magnesium gallium tin arsenide (MgGa₂SnAs₄) (I4̄2m), (103) slab
functional: r2SCAN+rVV10
surface energy: 0.82 J/m2

TaBO4 (I41/a), (114) surface
functional: r2SCAN
surface energy: 0.65 J/m2